First-principles data

one additional Cl atom incorporated in an amorphous TaN matrix, in one cell, at the most stable site, with nearby atoms Ta 2.48, Ta 2.49, Ta 2.50, N 2.71, N 2.79, N 2.81, Ta 3.02 Å away by DFT (r2SCAN) (remark: a most stable site has a host atom moved to another place, and a lower one may have been missed; a learned potential made the glass) => vibrational frequency of Cl in the fixed host (lowest of three modes) 162 cm⁻¹, vibrational frequency of Cl in the fixed host (middle of three modes) 317 cm⁻¹, vibrational frequency of Cl in the fixed host (highest of three modes) 349 cm⁻¹
gas-phase dissociation TiCl3(OMe) → TiCl3 + OCH3 by B2GP-PLYP-D3(BJ)//ωB97X-D3(BJ) (remark: not checked against measurements) => bond dissociation energy at 0 K 4.29 eV
4H-silicon carbide, Cr interstitial defect (Crᵢ) by r2SCAN with HSE06 band edges (remark: a lower state may be missing; less sure for a partly filled d or f shell; an unsure finite-size correction; the host's gap may be too narrow) => transition level above valence band (+3/+2) 0.66 eV, transition level below conduction band (+3/+2) 2.48 eV
gaseous Zr(NMe2)2(OH), name: bis(dimethylamido)(hydroxo)zirconium by ωB97M-V//ωB97X-D3(BJ) => Zr 4d share of the orbital emptied by vertical ionization 64 %, Zr 5s share of the orbital emptied by vertical ionization 32 %, root-mean-square radius of the orbital emptied by vertical ionization 1.7 Å
bare monoclinic ZrO2(-111), ordered monolayer of the carboxylic acid C11H5F17O2 (R-COOH → RCOO* + H*, R = 1H,1H,2H,2H-perfluorodecyl, H* on a surface anion), 3.38 molecules per nm², 3 per cell by rev-vdW-DF2 (remark: not checked against measurements) => reaction energy per molecule (from the uncoated surface and the gas, negative if favourable) -2.74 eV, reaction energy per area (from the uncoated surface and the gas, negative if favourable) -9.3 eV/nm²
amorphous HfO₂/amorphous SiO₂ stack sandwiched between TiN(001) electrodes with 1.7 additional oxygen atoms/nm², O atom (bonded to 1 Al at 1.89 Å, 2 Hf at 2.07 to 2.16 Å and 1 Ti at 2.22 Å; bonded to the added Al; 2.1 Å into the amorphous HfO2 from the electrode's outer plane) at Al on N's site (2.3 Å into the amorphous HfO2 from the electrode's outer plane) in a stack by LAK ΔSCF on r2SCAN geometries (remark: atoms' shifts narrowly missed their lab check; one small model of the interface; includes a wider rearrangement of the stack; atoms move off their sites; the oxide's binding energies are probably too high) => core-level O 1s binding energy (from the Fermi level, calibrated to one measured line) 531.90 eV
NiSi (Pnma), Li on Ni's site by DFT (r2SCAN) (remark: not checked against measurements) => solution energy (against bulk Li and bulk Ni) 1.77 eV
silanol-terminated SiO₂ (α-cristobalite, (101) face) with 4.9 single ≡Si–OH sites per nm², Al atom (bonded to 3 C, and to O of the surface) of intact adsorbed AlMe3, adsorbed at a surface density of 0.61 × 10¹⁴ per cm² by HSE06 ΔSCF on r2SCAN+rVV10 geometries (remark: its lab check passed, but had no case like this; its calibration, in a metal, may not carry over) => core-level Al 2p3/2 binding energy (from the vacuum level of the adsorbate-free surface, calibrated to one measured line) 77.95 eV
chlorine at the Σ7 (321)[1̄11] symmetric tilt grain boundary in fcc copper, energetically preferred site, 0.96 nm² of boundary area per solute atom by DFT (r2SCAN) => shortest Cl-Cu distance from the solute 2.37 Å, Bader charge of the Cl solute -0.59 e, Voronoi volume of the Cl solute 14.1 Å³
bixbyite indium oxide, H-O pair (Hᵢ–Oᵢ), charge +1, C1 symmetry, atom: the defect's O, with 1 H, 1 O and 2 In as neighbours by DFT (r2SCAN) => on-site force constant (stiffest axis, with all other atoms held) 27.5 eV/Å², on-site force constant (middle axis, with all other atoms held) 15.4 eV/Å², on-site force constant (softest axis, with all other atoms held) 4.19 eV/Å²
dissociative attachment process e + MnO₂F → F + MnO₂⁻ in the gas phase by ωB97M-V//ωB97X-D3(BJ) (remark: not checked against measurements; unsure, as CCSD(T) disagrees; a ground state's spin is unsure) => thermochemical threshold energy at 0 K 1.72 eV
gaseous B(vinyl)3 by PBE0-D3(BJ) => B-C distance (centre to ligand) 1.555 Å, intrinsic atomic orbital charge on the central B 0.25 e, Bader charge on the central B 2.02 e
tantalum nitride (P6̄m2, no. 187), Ta diffusion via vacancies, self-diffusion, chemical potentials bounded by the elemental phases or spontaneous vacancy formation, competing compounds not considered by RPBE on r2SCAN geometries (remark: the same calculation in r2SCAN missed its lab check; diffusion in real samples may be far faster) => activation energy of diffusion with equilibrium vacancies (Ta-rich) 6.70 eV, activation energy of diffusion with equilibrium vacancies (N-rich) 4.81 eV
Ir(211) with adsorbed CH₃CHCHC by r2SCAN+rVV10//rev-vdW-DF2 (remark: the same calculation in rev-vdW-DF2 missed its lab check) => formation energy (against CH4(g) and H2(g)) 2.64 eV
monoclinic HfO2 (P21/c), Pd on Hf's site, net spin 0 μB at charge 0 and 1 μB at charge -1 by DFT (r2SCAN) (remark: such barriers missed their lab check, and real ones can be far lower) => Marcus capture barrier (electron capture at charge 0) 0.71 eV
the gas-phase reaction BH2(OiPr) → BH3 + Me2CO by transition-state theory on ωB97M(2)//PBE0-D3(BJ) (remark: not checked against measurements; the saddle lies below the separated products) => log10 of the high-pressure rate constant in s⁻¹ (200 °C) -6.9, log10 of the high-pressure rate constant in s⁻¹ (300 °C) -3.2, log10 of the high-pressure rate constant in s⁻¹ (400 °C) -0.6
In₂O₃:Tl (Ia-3, 6.25% of In sites, [Tl] = 1.9×10²¹ cm⁻³), r2SCAN cell dimensions of the dopant-free crystal, periodic neutral dopants on 6-coordinate sites with O ligands, local point group 2, spin-orbit effects excluded by HSE06 on r2SCAN geometries (remark: not checked against measurements; another form is close in energy, and other methods may prefer it) => shift of the valence band edge on doping (aligned at the host's cores) 0.010 eV, spectral weight kept by the valence band edge 98 %, share of the valence band edge on Tl 1.3 %, shift of the conduction band edge on doping (aligned at the host's cores) -0.140 eV, spectral weight kept by the conduction band edge 98 %, share of the conduction band edge on Tl 7.9 %
reaction CH₃CH(CH₃)NC(CH₃)NC(CH₃)CH₃(a) → CH₃CH(CH₃)NC(CH₃)NC(CH₂)CH₃(a) + H(a) on δ-Ni₂Si(100), Ni termination, b < a < c axis convention by harmonic transition-state theory on rev-vdW-DF2 (remark: this method missed its lab check on barriers) => log10 of the forward rate constant in s⁻¹ (200 °C) 7.1, log10 of the forward rate constant in s⁻¹ (300 °C) 8.1, log10 of the forward rate constant in s⁻¹ (400 °C) 8.7, log10 of the backward rate constant in s⁻¹ (300 °C, per site at unit coverages) 6.9, log10 of the reaction probability per collision from the gas (300 °C) 0.0
otherwise clean Ge(001)-2×1, strained by −3.0% in its plane, reaction H* + H* → H2(g) (recombinative desorption) at the two atoms of one dimer (Ge-H and Ge-H), 2.41 nm² cell by transition-state theory on rev-vdW-DF2//r2SCAN+rVV10 (remark: r2SCAN+rVV10 missed its lab check on barriers; a higher saddle may lie on the way; other bonds change too; the surface rearranged as it relaxed) => log10 of the rate constant of crossing the barrier in s⁻¹ (300 °C) -0.6, log10 of the rate constant of crossing the barrier in s⁻¹ (400 °C) 1.5, log10 of the rate constant of crossing the barrier in s⁻¹ (500 °C) 3.1
formation of Mo(CH₃NCH₂)(N(CH₃)₂)3* and H* from Mo(N(CH₃)₂)4* on the (110) surface of Mo with Si preadsorbed at an areal density of 11.4 nm⁻², slab cell with a surface area of 1.75 nm² by rev-vdW-DF2 => C-H distance in the transition state (breaking bond) 1.53 Å, magnitude of the transition state's imaginary frequency (rigid slab) 610 cm-1, net Bader charge on the adsorbate in the transition state 0.30 e, zero-point correction to the forward barrier -0.16 eV
crystalline InGaZnO₄ (R3m) at a substitutional Ge doping level of 3.1×10²¹/cm³ (Zn-site fraction 25%), Ga/Zn layer-ordered crystal, periodic neutral dopants, pristine r2SCAN cell, no SOC by HSE06 on r2SCAN geometries (remark: this method missed its lab check) => optical effective mass of the electrons 0.656 m_e, unscreened plasma energy 3.59 eV
RbAu₃Ga₂ (Pnma, no. 62), r2SCAN-optimized geometry with lattice parameters b < c < a by DFT (r2SCAN) => mean Fermi velocity 5.55 ×10⁵ m/s
the gas-phase dissociative ionization e⁻ + C2H6 → CH3⁺ + CH3 + 2 e⁻, parent molecule: ethane by B2GP-PLYP-D3(BJ)//ωB97X-D3(BJ) (remark: this method's mean absolute error is over its lab check's limit) => thermochemical threshold energy at 0 K 13.48 eV
a-In-Ga-O (cation ratio In:Ga = 3:1), Ga atom (neighbours O at 1.79, 1.82 and 1.83 Å; H at 1.67 Å; nearest metal Ga at 3.06 Å; 1.67 Å from the defect) at an O vacancy holding one H (charge -1; as H on metal; the missing O was bonded to 2 In and 2 Ga; nearest metals Ga at 2.0 Å, In at 2.2 Å, In at 2.4 Å, Ga at 2.5 Å and Ga at 3.3 Å) by HSE06 on r2SCAN geometries (remark: such values missed their lab check; a learned potential made the glass; it may ionize in a larger cell; metals trap two of the electrons, and in HSE06 such forms are almost never as stable as charge +1; includes a lasting rearrangement of the glass; the sign means little, as η is near 1) => quadrupole coupling C_Q of ⁷¹Ga 18.1 MHz, field-gradient asymmetry η 1
SiCl₃OC(CH₃)(CHC(CH₃)(O)) surface species on Co/Si-terminated CoSi₂(110) by detailed balance with unit sticking on r2SCAN+rVV10//rev-vdW-DF2 (remark: the same calculation in rev-vdW-DF2 missed its lab check on binding energies; a lower, chelated state may have been missed) => log10 of the desorption rate constant in s⁻¹ (200 °C) -3.2, log10 of the desorption rate constant in s⁻¹ (300 °C) 0.8, log10 of the desorption rate constant in s⁻¹ (400 °C) 3.6
Cl loss from MoO₂Cl₂* to give MoO₂Cl* and Cl* on the Si-terminated (112) facet of tetragonal-phase MoSi₂ already carrying 12.1 O adatoms per nm², slab cell with a surface area of 1.24 nm² by r2SCAN+rVV10//rev-vdW-DF2 (remark: the same calculation in rev-vdW-DF2 missed its lab check on clean surfaces' barriers; the surface itself rearranges; an adsorbed state may be short-lived; it may split as it lands; the layer has a lower arrangement that the search missed; the saddle has no imaginary mode on a rigid slab; the layer rearranges into a higher form than its reference, and a lower one may exist; may include a further rebuilding of the surface; DFT didn't follow the whole path) => activation barrier from the adsorbed reactant 1.91 eV
TiCu₂P (I4₁/amd, no. 141), r2SCAN lattice parameters and atomic positions by PBEsol + Boltzmann transport with a constant mean free path (remark: the same calculation in r2SCAN missed its lab check; the mean Hall coefficient's sign depends on the scattering that is assumed) => ordinary weak-field Hall coefficient at 295 K (negative if electron-like) (field along a) -0.007 ×10⁻¹⁰ m³/C, ordinary weak-field Hall coefficient at 295 K (negative if electron-like) (field along c) -4.06 ×10⁻¹⁰ m³/C, ordinary weak-field Hall coefficient at 295 K (negative if electron-like) (averaged over directions) -1.36 ×10⁻¹⁰ m³/C
4H polytype of SiC (P6₃mc) with antimony substituted for 2.08% of its carbon atoms (1.0×10²¹ dopants per cm³), uncharged dopants in a regular array, each on a hexagonal site next to 4 silicon atoms, r2SCAN lattice as before doping, 3m symmetry at the dopant, SOC ignored by DFT (r2SCAN) (remark: not checked against measurements) => calculated band gap of the undoped host 2.605 eV
gaseous Ru(OMe)3, name: trimethoxoruthenium by B2GP-PLYP-D3(BJ)//ωB97X-D3(BJ) (remark: not checked against measurements; a ground state's spin is unsure) => adiabatic electron affinity 1.13 eV, anion vertical detachment energy 1.74 eV
InGaZnO4 (P2/m), Sn on In's site next to Zn on Ga's site, with its cations ordered, in its lowest form at each charge by HSEsol (remark: the supercell may bias an open shell's anisotropy; not checked against measurements) => lowest principal value of the elastic dipole (positive if it expands the crystal) (charge +1, Fermi level at the valence band top) 0.0 eV, middle principal value of the elastic dipole (positive if it expands the crystal) (charge +1, Fermi level at the valence band top) 1.7 eV, highest principal value of the elastic dipole (positive if it expands the crystal) (charge +1, Fermi level at the valence band top) 7.1 eV
amorphous In-Ga-Zn-O (In:Ga:Zn = 10:1:1), Ga atom (bonded to 4 O at 1.81 to 1.88 Å), pristine structure from quench run 4 by DFT (r2SCAN) (remark: such values missed their lab check; a learned potential made the glass) => quadrupole coupling C_Q of ⁷¹Ga 14.4 MHz, field-gradient asymmetry η 0.88
reaction Al(CH3CH(CH2)CH3)3* → Al(CH3CH(CH2)CH3)2* + CH3CH(CH2)CH3* on Al-terminated θ-CuAl2(001) by harmonic transition-state theory on r2SCAN+rVV10//rev-vdW-DF2 (remark: the same calculation in rev-vdW-DF2 missed its lab check on barriers; no saddle, as the path falls straight to the products) => log10 of the forward rate constant in s⁻¹ (200 °C) 10.9, log10 of the forward rate constant in s⁻¹ (300 °C) 11.2, log10 of the forward rate constant in s⁻¹ (400 °C) 11.3, log10 of the backward rate constant in s⁻¹ (300 °C, per site at unit coverages) 9.4, log10 of the reaction probability per collision from the gas (300 °C) 0.0